Simulation summary

compound & symmetry & theory & result \\
\hline
rhombohedral Sc$_3$Ni$_4$Zn & No. 166 & DFT-r2SCAN & ⟨V$_{Bader}$⟩(Sc) 10.3 Å³; ⟨V$_{Bader}$⟩(Ni) 17.7 Å³; ⟨V$_{Bader}$⟩(Zn) 14.3 Å³ \\
orthorhombic HgBiAs & No. 63 & r2SCAN+rVV10 & ⟨V$_{Bader}$⟩(Hg) 26.9 Å³; ⟨V$_{Bader}$⟩(Bi) 27.1 Å³; ⟨V$_{Bader}$⟩(As) 25.3 Å³ \\
tetragonal Sc$_3$TiPt$_4$ & No. 139 & DFT-r2SCAN & ⟨V$_{Bader}$⟩(Sc) 10.0 Å³; ⟨V$_{Bader}$⟩(Ti) 9.8 Å³; ⟨V$_{Bader}$⟩(Pt) 24.6 Å³ \\
tetragonal La$_2$NiGa$_8$ & No. 123 & DFT-r2SCAN & ⟨V$_{Bader}$⟩(La) 21.1 Å³; ⟨V$_{Bader}$⟩(Ni) 14.9 Å³; ⟨V$_{Bader}$⟩(Ga) 20.2 Å³ \\
Ca2LaPt2 & P21/m & DFT-r2SCAN & ⟨V$_{Bader}$⟩(Ca) 16.2 Å³; ⟨V$_{Bader}$⟩(La) 27.2 Å³; ⟨V$_{Bader}$⟩(Pt) 39.7 Å³ \\
Y10Mn13C18 & I-43m & DFT-r2SCAN & ⟨V$_{Bader}$⟩(Y) 13.4 Å³; ⟨V$_{Bader}$⟩(Mn) 11.5 Å³; ⟨V$_{Bader}$⟩(C) 13.5 Å³ \\
triclinic C$_4$H$_{10}$BClN$_2$O & No. 2 & r2SCAN+rVV10 & ⟨V$_{Bader}$⟩(C) 9.1 Å³; ⟨V$_{Bader}$⟩(H) 6.6 Å³; ⟨V$_{Bader}$⟩(B) 2.6 Å³; ⟨V$_{Bader}$⟩(O) 13.7 Å³; ⟨V$_{Bader}$⟩(N) 15.2 Å³; ⟨V$_{Bader}$⟩(Cl) 28.0 Å³ \\
monoclinic Li$_2$Bi(CO$_3$)(PO$_4$) & No. 4 & DFT-r2SCAN & ⟨V$_{Bader}$⟩(Li) 3.3 Å³; ⟨V$_{Bader}$⟩(Bi) 18.6 Å³; ⟨V$_{Bader}$⟩(C) 3.5 Å³; ⟨V$_{Bader}$⟩(P) 2.8 Å³; ⟨V$_{Bader}$⟩(O) 16.6 Å³ \\
monoclinic Sn(OH)Br & No. 12 & r2SCAN+rVV10 & ⟨V$_{Bader}$⟩(Sn) 22.0 Å³; ⟨V$_{Bader}$⟩(O) 14.1 Å³; ⟨V$_{Bader}$⟩(H) 2.6 Å³; ⟨V$_{Bader}$⟩(Br) 34.8 Å³ \\
Ca12MgZn6 & Im-3 & DFT-r2SCAN & ⟨V$_{Bader}$⟩(Ca) 19.9 Å³; ⟨V$_{Bader}$⟩(Mg) 85.4 Å³; ⟨V$_{Bader}$⟩(Zn) 45.3 Å³ \\
orthorhombic ScZr$_2$NiAg$_2$Al$_3$ & No. 38 & DFT-r2SCAN & ⟨V$_{Bader}$⟩(Sc) 11.5 Å³; ⟨V$_{Bader}$⟩(Zr) 15.7 Å³; ⟨V$_{Bader}$⟩(Ni) 25.0 Å³; ⟨V$_{Bader}$⟩(Ag) 27.4 Å³; ⟨V$_{Bader}$⟩(Al) 12.4 Å³ \\
tetragonal Cu$_3$MnSe$_4$ & No. 121 & DFT-r2SCAN & ⟨V$_{Bader}$⟩(Cu) 14.4 Å³; ⟨V$_{Bader}$⟩(Mn) 13.8 Å³; ⟨V$_{Bader}$⟩(Se) 27.8 Å³ \\